Computed values

Task: estimate the r²SCAN+rVV10//rev-vdW-DF2 result for adsorbed HCN on Si-terminated tetragonal WSi2(112) (remark: the same calculation in rev-vdW-DF2 missed its lab check; the surface itself rearranges).
Answer: energy of adsorption (negative = exothermic) -1.77 eV and formation energy E_f with respect to gaseous CH4, NH3 and H2 1.81 eV

Q: What does optB88-vdW//r²SCAN+rVV10 give for the reaction MoO2Cl2 → MoO2Cl* + Cl* at a full inhibitor layer of HCOOH (bound by HCOOH → CHO2* + ½ H2; 7.2 per nm²) on pristine Mo(110) (lateral cell area: 1.54 nm²) (remark: not checked against measurements; the adsorbed precursor is ionized, so this holds only at about one per cell; the top may be a constrained point on the way into the layer)?
A: The activation barrier from the adsorbed state is 1.55 eV.

Q: What does a collision-limit estimate on ωB97M-V//PBE0-D3(BJ) with Lindemann falloff give for the gas-phase reaction Cu(dmap)2 → Cu(dmap) + dmap (dmap: 1-dimethylamino-2-propoxide) (remark: not checked against measurements)?
A: The log10 of the upper limit to the rate constant in s⁻¹ at 300 °C in 100 Pa of N2 is -11.0.

Q: What does HSE06 on r²SCAN geometries give for an H atom (neighbours Ga at 1.67 Å (which has 4 O), Ga at 1.80 Å (4 O); nearest O at 2.33 and 2.37 Å) at an O vacancy holding two H (charge 0; as two H on metals; the missing O was bonded to 4 Ga; nearest metals Ga at 1.8 Å, Ga at 2.1 Å, Ga at 2.2 Å, Ga at 2.3 Å and Ga at 3.2 Å) in amorphous Ga2O3 (remark: such values missed their lab check, which had only other elements; a learned potential made the glass; the sign means little, as η is near 1)?
A: The C_Q(²H) is 0.052 MHz and the asymmetry parameter η of the electric field gradient tensor is 0.91.

Task: estimate the r²SCAN+rVV10 result for a regular Si-Si bond near the interface of SiO2 on Si(001) (0.2 Å into the amorphous SiO2 from interface 2, total charge 0, reaction: Si-Si + HCl → Si-Cl + H-Si) (remark: one path at one site in one model; an end point may not be fully relaxed; not checked against measurements).
Answer: relative energy of the initial state (zero: separated neutral site and HCl gas molecule) -0.10 eV

Task: estimate the rev-vdW-DF2 result for atomic C adlayer on Ru(10-15) (simulation cell of 1.35 nm² in the surface plane) (remark: the surface itself rearranges; may be far too high, as forms that rebuild the surface were set aside).
Answer: work function Φ at 14.0 nm⁻² 6.06 eV and average Bader charge per adsorbate at a coverage of 14.0 nm⁻² -0.54 e

Q: What does rev-vdW-DF2 give for the band of the Si-H stretch of SiH bonded to three Si (one mode per cell) at the reacting site after the step GeH4(g) → GeH3* + H* (at neighbouring atoms of two dimers in one row (bare Si and bare Ge)) on clean Si(001)-2×1 (2.4 nm² cell) (remark: not checked against measurements; the product may have lower forms)?
A: The infrared intensity per cell for polarization perpendicular to the surface is 12 km/mol.

Task: estimate the PBE0-D3(BJ)/SMD//B3LYP-D4 result for the aqueous cleavage of the Si-O bond of Si(OH)F2-OH by OH⁻ (3 added explicit waters, c(etchant) = 1 mol/L, associative path instead of the lowest path located) (remark: this method missed its lab check).
Answer: largest free energy barrier at 25 °C measured from the reactants or any preceding minimum 69.0 kJ/mol